How well do first-principles methods describe C11b Cr2Al (I4/mmm)?

Density
- calculated, GGA-PBEsol: 5.939 g/cm³
- calculated, GGA-PBE: 5.742 g/cm³
- calculated, r²SCAN: 5.87 g/cm³
- expt.: 5.633 g/cm³ (X-ray)

Formation energy
- calculated, GGA-PBEsol: -0.118 eV/atom
- calculated, HSE: 0.537 eV/atom
- calculated, RPA@r2SCAN: -0.128 eV/atom
- calculated, r²SCAN: 0.032 eV/atom
- calculated, GGA-PBE: -0.134 eV/atom
- calculated, SevenNet-l3i5 (machine-learned potential): -0.199 eV/atom
- calculated, DFT-LDA: -0.147 eV/atom
- calculated, mBEEF: 0.014 eV/atom
- calculated, AM05: -0.122 eV/atom
- calculated, LAK: 0.224 eV/atom
- calculated, PET-OMat-S (machine-learned potential): -0.128 eV/atom
- expt.: -32.7 kJ/mol, or -0.113 eV/atom (formation enthalpy, C11)

Lattice constant c
- calculated, GGA-PBE: 8.646 Å
- calculated, r²SCAN: 8.637 Å
- calculated, GGA-PBEsol: 8.575 Å
- expt.: 8.648 Å (tetragonal)
- expt.: 8.63 Å (C11)
- expt.: 8.647 Å (C48 type)
- expt.: 8.646 Å (298 K)

Lattice constant a
- calculated, r²SCAN: 2.929 Å
- calculated, GGA-PBE: 2.957 Å
- calculated, GGA-PBEsol: 2.923 Å
- expt.: 3.001 Å (MoSi2 type)